DFT results

Crystal; Space group; Functional; Remark; Ba₂WO₃F₄–Ca₂WO₃F₄ mixing energy (Cc endmembers as reference) [meV/atom]
monoclinic BaCaWO₃F₄; Cc, no. 9; LDA; doubtful: it includes the strain energy of another functional's geometry; -23.19
triclinic Ba₃CaW₂O₆F₈; P1, no. 1; LDA; doubtful: it includes the strain energy of another functional's geometry; -2.799